| crystal | symmetry | case | method | product of resistivity and electron mean free path along the c direction [10⁻¹⁶ Ω m²] |
|---|---|---|---|---|
| trigonal Hf₂ZrC₂N | P3̄m1, #164 | same cell size and shape as Hf₂TaC₂N | DFT (PBEsol) | 22.16 |